the reaction CH3C(C)C(CH)CH3* + O* → CH3C(C)C(C)CH3* + OH* on Ru(10-11)
functional: harmonic transition-state theory on rev-vdW-DF2
remark: this method missed its lab check on barriers
log10 of the forward rate constant in s⁻¹ (200 °C, per site at unit coverages): -0.2
log10 of the forward rate constant in s⁻¹ (300 °C, per site at unit coverages): 2.1
log10 of the forward rate constant in s⁻¹ (400 °C, per site at unit coverages): 3.8
log10 of the backward rate constant in s⁻¹ (300 °C, per site at unit coverages): 2.4

the gas-phase dissociative ionization e⁻ + Pt(PF3) → Pt⁺ + PF3 + 2 e⁻
functional: B2GP-PLYP-D3(BJ)//ωB97X-D3(BJ)
remark: not checked against measurements; includes a large, rough spin-orbit shift
thermochemical threshold energy at 0 K: 12.01 eV

polar orthorhombic (Pca21) ZrO2 with Ba on 6.25% of the cation sites and W on 6.25% of the cation sites, stress-free, one quasi-random Zr28Ba2W2O64 cell, single domain, axis 1 the long one and 3 along the polarization as counted from fluorite
functional: r²SCAN+rVV10
remark: not checked against measurements; uncertain, as one strain is very soft
piezoelectric constant d31: -12.4 pm/V
piezoelectric constant d32: 3.3 pm/V
piezoelectric constant d15: -6.6 pm/V
piezoelectric constant d24: 25.3 pm/V

2H-WS2, Br-for-S substitution
functional: G0W0 from r²SCAN + r²SCAN+rVV10 relaxation energies
remark: not converged with the cell's size; not checked against measurements
transition level above valence band (+1/0): 1.15 eV

bare rutile TiO2(110), ordered monolayer of the phosphonic acid C8H19O3P (R-PO(OH)2 → RPO3H* + H*, R = octyl, H* on a surface anion), coverage 2.61 molecules nm⁻², 1 per surface cell
functional: optB88-vdW on rev-vdW-DF2 geometries
remark: this kind of calculation missed its lab check; sensitive to the slab's thickness; such changes were mostly too negative
change in work function on coating (the step in the vacuum level, with no band bending): -1.19 eV

NbAl3 (space group I4/mmm), H trapped at a vacancy of Al, the lowest of the inequivalent Al sites, H next to 2 Nb and 2 Al
functional: r²SCAN+rVV10 on rescaled r²SCAN geometries
remark: not checked against measurements
binding energy of interstitial H to the vacancy (positive if they attract, without zero-point energy): 0.87 eV

Cl(ads) on the Rh (100) facet, 1.7 Cl atoms per nm², energetically preferred site
functional: r²SCAN+rVV10 on rescaled rev-vdW-DF2 geometries
remark: the same calculation in rev-vdW-DF2 missed its lab check on pure metals
adsorption energy (Cl taken from gaseous HCl minus ½ H2, negative if exothermic): -1.74 eV

rupture of the Si–O bond of Si(OSiH3)(OH)2-OSiH3 (a molecular model of SiO2) by H2PO4⁻-assisted water attack in aqueous medium, 3 added explicit waters, c(etchant) = 1 mol/L, along the associative path
functional: LC-ωPBE-D3(BJ)/SMD//B3LYP-D4
remark: this method missed its lab check; the change with temperature is unreliable
log10 of the Eyring rate per bond in s⁻¹ (80 °C, 1 mol/L of etchant): 2.3
log10 of the Eyring rate per bond in s⁻¹ (160 °C, 1 mol/L of etchant): 2.3

the gas-phase dissociative ionization e⁻ + B(allyl)Me2 → BMe2 + allyl⁺ + 2 e⁻
functional: CCSD(T)//ωB97X-D3(BJ)
remark: not checked against measurements
thermochemical threshold energy at 0 K: 11.84 eV

calcium and titanium co-doped zinc blende GaN, 4.17 at.% Ca and 4.17 at.% Ti on the cation sublattice, no applied stress, one SQS realization with cell contents Ga44Ca2Ti2N48
functional: DFT-r2SCAN
remark: not checked against measurements
energy relative to the wurtzite phase: 31.8 meV per formula unit

the gas-phase reaction Si(nPr)Cl3 + H2O → SiCl3(OH) + C3H8
functional: CCSD(T)//PBE0-D3(BJ)
reaction enthalpy at 298 K: -87.5 kJ/mol

the reaction SiCH3* + H* → CH4* + Si* on Cu(111)
functional: harmonic transition-state theory on RPBE//rev-vdW-DF2
remark: only an estimate, as no saddle converged
log10 of the forward rate constant in s⁻¹ (200 °C, per site at unit coverages): -11.9
log10 of the forward rate constant in s⁻¹ (300 °C, per site at unit coverages): -7.7
log10 of the forward rate constant in s⁻¹ (400 °C, per site at unit coverages): -4.7
log10 of the backward rate constant in s⁻¹ (300 °C, per site at unit coverages): -6.5

gas-phase dissociative ionization e⁻ + InMeF2 → InF2 + CH3⁺ + 2 e⁻
functional: PBE0-D3(BJ)//ωB97X-D3(BJ)
remark: not checked against measurements
thermochemical threshold energy at 0 K: 12.61 eV

reaction Ru(acac)2(CO)2(g) + SiH3CH3(g) → RuSi(s) + 7/5 CH2CCCCH2(g) + 6 CO(g) + 36/5 H2(g), acac: acetylacetonate
functional: CCSD(T) with measured sublimation enthalpies and rev-vdW-DF2's formation energy of the solid
reaction enthalpy at 298 K: 9.98 eV

an isolated pair of neutral B and Rb atoms, lowest electronic state found, relative to the separate atoms
functional: scalar-relativistic MP2
remark: not checked against measurements
interaction energy (1.5 Å apart): 6.527 eV
interaction energy (1.6 Å apart): 4.659 eV
interaction energy (1.8 Å apart): 2.269 eV
interaction energy (2 Å apart): 0.834 eV
interaction energy (2.2 Å apart): -0.015 eV
interaction energy (2.4 Å apart): -0.448 eV

amorphous In-Ga-Zn oxide (In:Ga:Zn = 4:2:3), O atom (neighbours Zn at 1.89 Å (which has 3 O), Zn at 1.99 Å (4 O), Zn at 2.09 Å (4 O), In at 2.17 Å (5 O); 2.84 Å from the defect) at an O vacancy holding one H (charge +1; as H on metal; the missing O was bonded to 1 In, 1 Ga and 1 Zn; nearest metals Ga at 1.8 Å, In at 2.1 Å, Zn at 2.4 Å, In at 3.2 Å and Zn at 3.3 Å)
functional: DFT-r2SCAN
remark: such values missed their lab check; a learned potential made the glass
quadrupole coupling C_Q of ¹⁷O: -1.69 MHz
field-gradient asymmetry η: 0.75

gaseous CuF, name: copper monofluoride
functional: ωB97M-V//ωB97X-D3(BJ)
remark: not checked against measurements; the double hybrid and the other functionals disagree
adiabatic ionization energy: 10.36 eV

hydroxylated m-ZrO2(001), OH_br density = 7.5 nm⁻² (br = bridging), reaction O-H* + AlMe2(OiPr) → O-AlMe(OiPr)* + CH4 (first ligand exchange), in-plane supercell area 1.07 nm²
functional: r²SCAN+rVV10
Bader charge of the reacting H atom at the transition state: 0.39 e
Bader charge of the reacting Al atom at the transition state: 2.49 e
Bader charge of the reacting C atom at the transition state: -0.58 e

the gas-phase reaction Al(C2H5)F2 → Al(C2H5)F + F
functional: CCSD(T)//PBE0-D3(BJ)
remark: not checked against measurements
reaction enthalpy at 298 K: 661.5 kJ/mol

Si3H8(ads) → SiH3SiH2SiH2(ads) + H(ads) on TiSi(210) (Si termination, b < c < a setting)
functional: rev-vdW-DF2
remark: this method missed its lab check; it probably has a faster way to split
energy of the transition state relative to the gas-phase reactant: -2.28 eV

Ta3Ge (space group I-4), r2SCAN structure
functional: LAK + Boltzmann transport with a constant mean free path
remark: the same calculation in r2SCAN missed its lab check
apparent carrier density from the size of the mean Hall coefficient at 295 K: 0.710 ×10²² cm⁻³
Hall mobility at 295 K per nm of mean free path: 2.61 cm²/(V s)

H⁻ production by DEA to gas-phase NbH5 with NbH4 as the neutral fragment
functional: r²SCAN-D4//ωB97X-D3(BJ)
remark: not checked against measurements
thermochemical threshold energy at 0 K: 1.71 eV

gaseous Rh(EtCp)(CO), name: carbonyl(ethylcyclopentadienyl)rhodium
functional: r²SCAN-D4//ωB97X-D3(BJ)
remark: not checked against measurements; a ground state's spin is unsure
vertical ionization energy: 6.68 eV
adiabatic ionization energy: 6.59 eV
vertical electron affinity: 1.21 eV
adiabatic electron affinity: 1.58 eV

amorphous SiO2 with 4.1 OH per nm², reaction O-H* + Ti(NMe2)4 → O-Ti(NMe2)3* + HNMe2 (Ti(NMe2)4 = tetrakis(dimethylamido)titanium) at a full inhibitor layer of bis(dimethylamino)dimethylsilane (bound by SiMe2(NMe2)2 + H* → SiC4H12N* + C2H7N; 2.1 per nm²), 1.45 nm² cell, gas at 10 Pa
functional: transition-state theory on HSE06-D3(BJ)//r²SCAN+rVV10
remark: not checked against measurements; an unconfirmed saddle; one patch of a glass that a learned potential made; the slab has a lower form; with estimated vibrations
log10 of the net rate per site in s⁻¹, ignoring competing reactions (150 °C): -3.7
log10 of the net rate per site in s⁻¹, ignoring competing reactions (250 °C): -3.7
log10 of the net rate per site in s⁻¹, ignoring competing reactions (350 °C): -3.7